Co8RhSe8 (Fm-3m, No. 225) by r²SCAN → 3d orbital population per Co atom (occupied states) 7.8, occupied Co 3d band center relative to the Fermi level -2.13 eV, 4d orbital population per Rh atom (occupied states) 8.2, occupied Rh 4d band center relative to the Fermi level -2.97 eV, 4p orbital population per Se atom (occupied states) 4.5, occupied Se 4p band center relative to the Fermi level -4.81 eV
Y3Ga3AlGe2 (P-62m, No. 189) by r²SCAN → 3p orbital population per Al atom (occupied states) 2.0, occupied Al 3p band center relative to the Fermi level -4.33 eV, 4s orbital population per Ge atom (occupied states) 1.3, occupied Ge 4s band center relative to the Fermi level -9.07 eV, 4p orbital population per Ge atom (occupied states) 2.9, occupied Ge 4p band center relative to the Fermi level -3.09 eV
Ti6InAl5 (Immm, No. 71) by r²SCAN → 3d orbital population per Ti atom (occupied states) 3.0, occupied Ti 3d band center relative to the Fermi level -1.32 eV, 5s orbital population per In atom (occupied states) 1.1, occupied In 5s band center relative to the Fermi level -6.45 eV, 5p orbital population per In atom (occupied states) 2.5, occupied In 5p band center relative to the Fermi level -3.11 eV
SrCu2ZnAl (Imm2) by r²SCAN → 3d orbital population per Cu atom (occupied states) 9.8, occupied Cu 3d band center relative to the Fermi level -3.07 eV, 3d orbital population per Zn atom (occupied states) 10, occupied Zn 3d band center relative to the Fermi level -7.48 eV, 3p orbital population per Al atom (occupied states) 3.0, occupied Al 3p band center relative to the Fermi level -2.51 eV
V5Ga2Ge (I4/mcm, No. 140) by r²SCAN → 3d orbital population per V atom (occupied states) 4.0, occupied V 3d band center relative to the Fermi level -1.69 eV, 4s orbital population per Ga atom (occupied states) 1.2, occupied Ga 4s band center relative to the Fermi level -7.19 eV, 4p orbital population per Ga atom (occupied states) 2.5, occupied Ga 4p band center relative to the Fermi level -3.22 eV
Sr2In3PaSe6 (C2/m, No. 12) by r2SCAN+rVV10 → 5s orbital population per In atom (occupied states) 1.9, barycentre of the filled part of the In 5s band referenced to the valence band edge Ev -2.99 eV, 5p orbital population per In atom (occupied states) 1.0, 6d orbital population per Pa atom (occupied states) 2.8, 5f orbital population per Pa atom (occupied states) 1.6, barycentre of the filled part of the Pa 5f band referenced to the valence band edge Ev -1.45 eV
Hf2TiNiRh2Al3 (Amm2, No. 38) by r²SCAN → 4d orbital population per Rh atom (occupied states) 8.3, occupied Rh 4d band center relative to the Fermi level -3.20 eV, 3p orbital population per Al atom (occupied states) 2.4, occupied Al 3p band center relative to the Fermi level -3.09 eV
Li2Pb3ThTe6 (C2/m, No. 12) by r2SCAN+rVV10 → 5s orbital population per Te atom (occupied states) 1.7, barycentre of the filled part of the Te 5s band referenced to the valence band edge Ev -10.66 eV, 5p orbital population per Te atom (occupied states) 4.6, barycentre of the filled part of the Te 5p band referenced to the valence band edge Ev -2.06 eV
BaAgTe2S4 (I-42m, No. 121) by r2SCAN+rVV10 → 4d orbital population per Ag atom (occupied states) 9.8, occupied Ag 4d band center relative to the Fermi level -3.41 eV, 5p orbital population per Ba atom (occupied states) 6.0, occupied Ba 5p band center relative to the Fermi level -12.65 eV, 5s orbital population per Te atom (occupied states) 1.9, occupied Te 5s band center relative to the Fermi level -11.38 eV
Cr2CoPt9 (P4/mmm, No. 123) by r²SCAN → 3d orbital population per Cr atom (occupied states) 4.9, occupied Cr 3d band center relative to the Fermi level -2.21 eV, 3d orbital population per Co atom (occupied states) 7.5, occupied Co 3d band center relative to the Fermi level -2.81 eV, 5d orbital population per Pt atom (occupied states) 9.0, occupied Pt 5d band center relative to the Fermi level -3.66 eV
ordered K0.5Li0.5ZnCl3 (C2/c, No. 15) by r2SCAN+rVV10 → 3p orbital population per K atom (occupied states) 6.0, barycentre of the filled part of the K 3p band referenced to the valence band edge Ev -10.98 eV, 3d orbital population per Zn atom (occupied states) 10, barycentre of the filled part of the Zn 3d band referenced to the valence band edge Ev -4.91 eV, 3p orbital population per Cl atom (occupied states) 5.7, barycentre of the filled part of the Cl 3p band referenced to the valence band edge Ev -1.34 eV
Sr4SnAt4 (C2/m, No. 12) by r2SCAN+rVV10 → 5s orbital population per Sn atom (occupied states) 1.7, barycentre of the filled part of the Sn 5s band referenced to the valence band edge Ev -6.41 eV, 5p orbital population per Sn atom (occupied states) 4.6, barycentre of the filled part of the Sn 5p band referenced to the valence band edge Ev -0.81 eV, 6p orbital population per At atom (occupied states) 5.7, barycentre of the filled part of the At 6p band referenced to the valence band edge Ev -4.22 eV
BaNb3O7N (Cm, No. 8) by r²SCAN → 2p orbital population per N atom (occupied states) 4.2, barycentre of the filled part of the N 2p band referenced to the valence band edge Ev -1.49 eV
CoRhSn4 (C2/c, No. 15) by r²SCAN → 3d orbital population per Co atom (occupied states) 8.0, occupied Co 3d band center relative to the Fermi level -1.71 eV, 4d orbital population per Rh atom (occupied states) 8.4, occupied Rh 4d band center relative to the Fermi level -2.87 eV, 5s orbital population per Sn atom (occupied states) 1.5, occupied Sn 5s band center relative to the Fermi level -7.16 eV
Pt2Ge3 (R-3c) by r²SCAN → 5d orbital population per Pt atom (occupied states) 8.9, occupied Pt 5d band center relative to the Fermi level -4.29 eV, 4s orbital population per Ge atom (occupied states) 1.6, occupied Ge 4s band center relative to the Fermi level -8.68 eV, 4p orbital population per Ge atom (occupied states) 2.5, occupied Ge 4p band center relative to the Fermi level -3.65 eV
TlSeS2 (P1, No. 1) by r2SCAN+rVV10 → 6s orbital population per Tl atom (occupied states) 1.9, barycentre of the filled part of the Tl 6s band referenced to the valence band edge Ev -4.73 eV, 6p orbital population per Tl atom (occupied states) 0.9, 4p orbital population per Se atom (occupied states) 4.1, barycentre of the filled part of the Se 4p band referenced to the valence band edge Ev -3.24 eV, 3p orbital population per S atom (occupied states) 4.2
ScGaGe (Cmmm, No. 65) by r²SCAN → 3d orbital population per Sc atom (occupied states) 2.0, occupied Sc 3d band center relative to the Fermi level -2.13 eV, 4s orbital population per Ga atom (occupied states) 1.2, occupied Ga 4s band center relative to the Fermi level -6.21 eV, 4p orbital population per Ga atom (occupied states) 2.0, occupied Ga 4p band center relative to the Fermi level -3.74 eV
MnCoIrGa (F-43m) by r²SCAN → 4s orbital population per Ga atom (occupied states) 1.2, occupied Ga 4s band center relative to the Fermi level -7.87 eV, 4p orbital population per Ga atom (occupied states) 2.6, occupied Ga 4p band center relative to the Fermi level -4.32 eV
Co2AgZn9 (P4/mmm, No. 123) by r²SCAN → 3d orbital population per Co atom (occupied states) 8.1, occupied Co 3d band center relative to the Fermi level -2.00 eV, 4d orbital population per Ag atom (occupied states) 9.8, occupied Ag 4d band center relative to the Fermi level -5.78 eV, 3d orbital population per Zn atom (occupied states) 10, occupied Zn 3d band center relative to the Fermi level -7.91 eV
Y4RhSe2S (P2/m, No. 10) by r²SCAN → 3p orbital population per S atom (occupied states) 4.7, occupied S 3p band center relative to the Fermi level -5.15 eV
La5FeAu2 (Pbam, No. 55) by r²SCAN → 5d orbital population per La atom (occupied states) 2.3, occupied La 5d band center relative to the Fermi level -1.49 eV, 4f orbital population per La atom (occupied states) 0.2, occupied La 4f band center relative to the Fermi level -1.39 eV, 3d orbital population per Fe atom (occupied states) 6.9, occupied Fe 3d band center relative to the Fermi level -1.53 eV
θ-CuGa2 (P4/mmm, No. 123) by r²SCAN → 3d orbital population per Cu atom (occupied states) 9.7, occupied Cu 3d band center relative to the Fermi level -3.91 eV, 4s orbital population per Ga atom (occupied states) 1.1, occupied Ga 4s band center relative to the Fermi level -6.67 eV, 4p orbital population per Ga atom (occupied states) 2.2, occupied Ga 4p band center relative to the Fermi level -4.06 eV
SrCd(SeO3)2 (P21/c, No. 14) by r²SCAN → 4d orbital population per Cd atom (occupied states) 9.9, barycentre of the filled part of the Cd 4d band referenced to the valence band edge Ev -6.27 eV, 4p orbital population per Se atom (occupied states) 2.1, barycentre of the filled part of the Se 4p band referenced to the valence band edge Ev -4.43 eV, 2p orbital population per O atom (occupied states) 5.0, barycentre of the filled part of the O 2p band referenced to the valence band edge Ev -2.32 eV
Cs3HF2 (P-3m1, No. 164) by r2SCAN+rVV10 → 5p orbital population per Cs atom (occupied states) 5.9, barycentre of the filled part of the Cs 5p band referenced to the valence band edge Ev -7.91 eV, 1s orbital population per H atom (occupied states) 1.6, barycentre of the filled part of the H 1s band referenced to the valence band edge Ev -0.09 eV, 2p orbital population per F atom (occupied states) 5.8, barycentre of the filled part of the F 2p band referenced to the valence band edge Ev -3.06 eV